First-principles data

We ran DFT-r2SCAN on a neutral Pd-on-Zr antisite defect (Pd$_{Zr}$) (14-fold site) in Pd$_4$Zr$_3$P$_4$ (space group Immm) (vs. pure elements, 33 atoms/cell) and found that its defect formation energy is 2.94 eV.
When a neutral F vacancy defect (Vac$_{F}$) (site 3 of 3) in GaTiF$_5$ (space group C2/c) (vs. pure elements, 28 atoms/cell) is calculated with DFT-HSE06 (remark: doubtful: it includes the strain energy of another functional's geometry), the defect formation energy is 4.18 eV.